Calculated properties

At the r2SCAN level, the orthorhombic LiCuAl(110) surface (Imma) shows a vacuum work function of 4.07 eV. At the r2SCAN+U level, orthorhombic Eu<sub>3</sub>FeO<sub>6</sub> (Cmc2<sub>1</sub>) shows a ΔE<sub>f</sub> of -2.87 eV per atom. At the HSE06 level, Ba2PtHfO6 (Fm-3m) shows a computed band gap of 3.50 eV. According to r2SCAN, rhombohedral MgScZrTi<sub>2</sub>N<sub>5</sub> (R3m) has a K<sub>0</sub> of 230 GPa.